Simulation summary

Crystal, Method, Remark, Adsorption free energy in the harmonic approximation at 200 °C and 10 Pa [eV], Adsorption free energy in the harmonic approximation at 300 °C and 10 Pa [eV], Adsorption free energy in the harmonic approximation at 400 °C and 10 Pa [eV]
MoOF4 adsorbed on Mo(110), RPBE//rev-vdW-DF2, the same calculation in rev-vdW-DF2 missed its lab check on binding energies, -0.64, -0.36, -0.09